{"formula": "ReNi₄", "sg": "I4/m", "xc": "r²SCAN", "elastic stiffness constant C33 [GPa]": 374.2, "elastic stiffness constant C44 [GPa]": 178.7, "ν_VRH": 0.300, "longitudinal sound velocity vl (polycrystalline) [km s⁻¹]": 5.922, "polycrystalline shear wave velocity [km s⁻¹]": 3.166, "Debye characteristic temperature from elastic data [K]": 471.1}
{"formula": "RaAs₂O₆", "sg": "P3̄1m", "xc": "r²SCAN", "elastic stiffness constant C33 [GPa]": 169.3, "elastic stiffness constant C44 [GPa]": 41.45, "ν_VRH": 0.290, "longitudinal sound velocity vl (polycrystalline) [km s⁻¹]": 5.609, "polycrystalline shear wave velocity [km s⁻¹]": 3.049, "Debye characteristic temperature from elastic data [K]": 419.4}
{"formula": "RhAu3Cu4", "sg": "I4/mmm", "xc": "HSE06", "elastic stiffness constant C33 [GPa]": 156.2, "elastic stiffness constant C44 [GPa]": 82.16, "ν_VRH": 0.374, "longitudinal sound velocity vl (polycrystalline) [km s⁻¹]": 3.865, "polycrystalline shear wave velocity [km s⁻¹]": 1.735, "Debye characteristic temperature from elastic data [K]": 240.4}
{"formula": "Hf4Fe3Ir", "sg": "P4/mmm", "xc": "r²SCAN", "elastic stiffness constant C33 [GPa]": 256.9, "elastic stiffness constant C44 [GPa]": 71.91, "largest local spin magnetic moment μ_spin [μB]": 1.133, "ν_VRH": 0.319, "longitudinal sound velocity vl (polycrystalline) [km s⁻¹]": 4.336, "polycrystalline shear wave velocity [km s⁻¹]": 2.236}
{"formula": "ScPt₅As", "sg": "P4/mmm", "case": "at the lattice parameters of YPt₅As", "xc": "PBEsol", "elastic stiffness constant C33 [GPa]": 235.2, "elastic stiffness constant C44 [GPa]": 65.75, "ν_VRH": 0.327, "longitudinal sound velocity vl (polycrystalline) [km s⁻¹]": 4.061, "polycrystalline shear wave velocity [km s⁻¹]": 2.060, "Debye characteristic temperature from elastic data [K]": 269.1}
{"formula": "EuNiGa₆", "sg": "P4/mmm", "xc": "PBEsol", "elastic stiffness constant C33 [GPa]": 144.4, "elastic stiffness constant C44 [GPa]": 41.16, "largest local spin magnetic moment μ_spin [μB]": 6.748, "ν_VRH": 0.282, "longitudinal sound velocity vl (polycrystalline) [km s⁻¹]": 4.306, "polycrystalline shear wave velocity [km s⁻¹]": 2.374}
{"formula": "Ni₆CuAgAl₄", "sg": "I4/mmm", "xc": "r²SCAN", "elastic stiffness constant C33 [GPa]": 187.3, "elastic stiffness constant C44 [GPa]": 121.3, "ν_VRH": 0.340, "longitudinal sound velocity vl (polycrystalline) [km s⁻¹]": 5.879, "polycrystalline shear wave velocity [km s⁻¹]": 2.895, "Debye characteristic temperature from elastic data [K]": 423.5}
{"formula": "Ti₂Te", "sg": "P6₃/mmc", "xc": "AM05", "elastic stiffness constant C33 [GPa]": 222.4, "elastic stiffness constant C44 [GPa]": 77.68, "ν_VRH": 0.256, "longitudinal sound velocity vl (polycrystalline) [km s⁻¹]": 5.397, "polycrystalline shear wave velocity [km s⁻¹]": 3.092, "Debye characteristic temperature from elastic data [K]": 378.9}